Computed values

Formula & Case & Theory & Remark & Result \\
\hline
Sn on B's site beside Cl on N's site in free-standing monolayer h-BN & - & HSE06 & the conduction band edge is a weakly bound state; such values missed their lab check & (+1/0) charge transition level below the CBM 4.42 eV; (0/−1) charge transition level below the CBM 2.09 eV \\
substitutional F at the O site in a-InGaZnO with In:Ga:Zn = 1:2:1 & 3-fold O site, pre-defect distances 1.84/1.87 Å to Ga and 2.33 Å to Zn & HISS & a learned potential made the glass; not checked against measurements; one site in one model; includes a lasting rearrangement of the glass & (+1/−1) charge transition level below the CBM -0.47 eV \\
oxygen vacancy (V_O) in amorphous gallium zinc oxide with Ga:Zn = 1:5 & sample average & HISS & a learned potential made the glass; not checked against measurements & trap depth below E_C of the (+2/0) level, with the energetically preferred site taken for each charge 0.38 eV \\
a-In-Ga-Zn-O (In:Ga:Zn = 1:1:4) containing an O_i defect & at a site where it rests at charge 0 as a peroxide ion, with O bonded to Zn at 2.09 Å, Zn at 2.48 Å, In at 2.58 Å, and O bonded to Zn at 2.07 Å, In at 2.20 Å, In at 2.23 Å & DD-PBE0 & a learned potential made the glass; not checked against measurements, and a related check on crystals missed; one site in one model & (0/−2) charge transition level below the CBM 1.37 eV; (0/−2) charge transition level above the VBM 1.92 eV \\
oxygen interstitial defect in a-In-Ga-O, In/Ga = 1/5 & site that forms a peroxide in charge state 0, with one O bonded to Ga at 1.85 and 2.34 Å and the other to Ga at 1.96 Å and In at 2.18 Å & r2SCAN & a learned potential made the glass; not checked against measurements, and a related check on crystals missed; a single hole may be bound too weakly; one site in one model; includes a lasting rearrangement of the glass & (0/−1) charge transition level below the CBM 1.17 eV; (−1/−2) charge transition level below the CBM 1.41 eV; (0/−1) charge transition level above the VBM 0.98 eV; (−1/−2) charge transition level above the VBM 0.74 eV \\
substitutional F at the O site in a-InGaZnO with In:Ga:Zn = 2:1:3 & O site, original bond lengths 1.89 Å (Zn), 2.05 Å (In), 2.12 Å (In) & HSE06 (relaxed in HSE06) & a learned potential made the glass; not checked against measurements; one site in one model; includes a lasting rearrangement of the glass & (+1/−1) charge transition level below the CBM -0.98 eV \\
an interstitial O2 molecule in amorphous Ga2O3 & at a site beside a void where it rests at charge 0 as a triplet O2 molecule, with O bonded to no metal, and O bonded to no metal & HSE06 & a learned potential made the glass; not checked against measurements, and a related check on crystals missed; one site in one model & (0/−2) charge transition level below the CBM 1.10 eV; (0/−1) charge transition level below the CBM 0.35 eV; (−1/−2) charge transition level below the CBM 1.86 eV \\
one F atom replacing one O atom in a-InGaZnO4 at a reduced density of 5.53 g/cm³ & per-site values, averaged & HSE06 (relaxed in HSE06) & a learned potential made the glass; not checked against measurements; some of its traps are shallow in r2SCAN, and may ionise in a larger cell & (+1/−1) charge transition level below the CBM -0.46 eV \\
a-In-Ga-Zn-O (In:Ga:Zn = 10:1:1) containing an O_i defect & per-site values, averaged & HISS & a learned potential made the glass; not checked against measurements, and a related check on crystals missed & (0/−2) charge transition level below the CBM 1.02 eV; (0/−2) charge transition level above the VBM 1.95 eV \\
oxygen vacancy (V_O) in amorphous gallium zinc oxide with Ga:Zn = 1:1 & 162-atom supercell, sample 5 & HISS & a learned potential made the glass; not checked against measurements; corrected for the glass's own relaxation & trap depth below E_C of the (+2/0) level, with the energetically preferred site taken for each charge 0.49 eV \\
amorphous indium gallium oxide (In:Ga = 1:1) with self-trapped holes forming a peroxide defect of charge +2 & on atoms within a few Å of an O site at the top of the valence band, originally bonded to In at 2.00 Å, In at 2.04 Å & HISS & a learned potential made the glass; not checked against measurements, and a related check on crystals missed; a single hole may be bound too weakly; one site in one model; includes a lasting rearrangement of the glass & (+2/+1) charge transition level below the CBM 1.86 eV; (+2/+1) charge transition level above the VBM 1.64 eV \\
an O vacancy in amorphous In-Ga-Zn oxide (In:Ga:Zn = 2:1:2) & 161-atom sample no. 2 & HSE06 & a learned potential made the glass; not checked against measurements; the RPA puts such levels lower in energy & trap depth below E_C of the (+2/0) level, with the energetically preferred site taken for each charge -0.15 eV \\
N on O's site in amorphous In-Ga-Zn oxide (In:Ga:Zn = 1:3:2) & at an O site originally bonded to Ga at 1.82 Å, Ga at 1.83 Å, Zn at 1.99 Å & DD-PBE0 & a learned potential made the glass; not checked against measurements, and a related check on crystals missed; a single hole may be bound too weakly; one site in one model & (+1/0) charge transition level below the CBM 1.79 eV; (0/−1) charge transition level below the CBM 1.66 eV; (+1/0) charge transition level above the VBM 2.19 eV; (0/−1) charge transition level above the VBM 2.32 eV \\
oxygen interstitial defect in a-In-Zn-O, In/Zn = 1/1 & at a site where it rests at charge 0 as a peroxide ion, with O bonded to Zn at 1.94 Å, In at 2.22 Å, Zn at 2.38 Å, and O bonded to Zn at 1.95 Å, In at 2.28 Å, Zn at 2.47 Å & HISS & a learned potential made the glass; not checked against measurements, and a related check on crystals missed; one site in one model & (0/−2) charge transition level below the CBM 0.94 eV; (0/−2) charge transition level above the VBM 1.94 eV \\
a-In-Ga-Zn-O (In:Ga:Zn = 1:3:6) containing an H_i defect & 154-atom supercell, sample 6 & DD-PBE0 & a learned potential made the glass; not checked against measurements & charge transition level ε(+1/-1) below the CBM using the lowest-energy site of each charge state (-1 state restricted to the hydride) -0.17 eV; trap depth below E_C of the (+1/-1) level, with the energetically preferred site taken for each charge 0.15 eV \\
chlorine substituting for oxygen in amorphous indium zinc oxide with In:Zn = 2:1 & O site originally coordinated by two Zn at 2.07 and 2.10 Å and two In at 2.17 and 2.32 Å & HSE06 & a learned potential made the glass; not checked against measurements; one site in one model; includes a lasting rearrangement of the glass & (+1/−1) charge transition level below the CBM -1.63 eV \\
a-In-Sn-Zn-O (In:Sn:Zn = 3:1:2) containing an H_i defect & 145-atom supercell, sample 4 & HISS & a learned potential made the glass; not checked against measurements & charge transition level ε(+1/-1) below the CBM using the lowest-energy site of each charge state (-1 state restricted to the hydride) -0.80 eV; trap depth below E_C of the (+1/-1) level, with the energetically preferred site taken for each charge -0.27 eV \\
hydrogen interstitial defect in a-In-Zn-O, In/Zn = 1/5 & 150-atom supercell, sample 2 & DD-PBE0 & a learned potential made the glass; not checked against measurements & charge transition level ε(+1/-1) below the CBM using the lowest-energy site of each charge state (-1 state restricted to the hydride) -0.92 eV; trap depth below E_C of the (+1/-1) level, with the energetically preferred site taken for each charge -0.89 eV \\
N on O's site in amorphous In2O3 & at an O site originally bonded to In at 2.17 Å, In at 2.18 Å, In at 2.29 Å, In at 2.37 Å & HSE06 (relaxed in HSE06) & a learned potential made the glass; not checked against measurements, and a related check on crystals missed; the RPA puts such levels lower in energy; one site in one model & (+1/−1) charge transition level below the CBM -0.12 eV \\
peroxide defect formed by hole self-trapping (charge state +2) in amorphous In-Ga-Zn-O (In:Ga:Zn = 4:2:3) & within a few Å of an O site at E_V, initially d(O–Zn) = 1.90 Å and d(O–In) = 2.04, 2.17 Å & HISS & a learned potential made the glass; not checked against measurements, and a related check on crystals missed; one site in one model & (+2/0) charge transition level below the CBM 1.51 eV; (+2/0) charge transition level above the VBM 1.51 eV \\
peroxide defect formed by hole self-trapping (charge state +2) in amorphous In-Ga-Zn-O (In:Ga:Zn = 2:1:1) & residing within a few Å of oxygen at the upper edge of the valence band, initially bound to zinc at 1.98 Å and to indium at 2.15, 2.17 and 2.32 Å & r2SCAN & a learned potential made the glass; not checked against measurements, and a related check on crystals missed; one site in one model & (+2/0) charge transition level below the CBM 1.02 eV; (+2/0) charge transition level above the VBM 0.06 eV \\
a-In-Ga-Sn-O (In:Ga:Sn = 4:1:1) containing an H_i defect & 155-atom supercell, sample 1 & HSE06 (relaxed in HSE06) & a learned potential made the glass; not checked against measurements; the RPA puts such levels lower in energy & charge transition level ε(+1/-1) below the CBM using the lowest-energy site of each charge state (-1 state restricted to the hydride) -1.29 eV; trap depth below E_C of the (+1/-1) level, with the energetically preferred site taken for each charge -0.70 eV \\
substitutional N at the O site in a-InGaZnO with In:Ga:Zn = 1:1:2 & 3-fold O site, pre-defect distances 1.80/1.88 Å to Ga and 1.96 Å to Zn & HSE06 (relaxed in HSE06) & a learned potential made the glass; not checked against measurements, and a related check on crystals missed; the RPA puts such levels lower in energy; one site in one model & (+1/−1) charge transition level below the CBM 1.19 eV \\
O vacancy holding two H in amorphous Ga-Zn oxide (Ga:Zn = 2:1) & 3 sites averaged, 3 Ga around the site & HSE06 & a learned potential made the glass; not checked against measurements; the RPA puts such levels lower in energy & (+2/0) charge transition level below the CBM 0.29 eV \\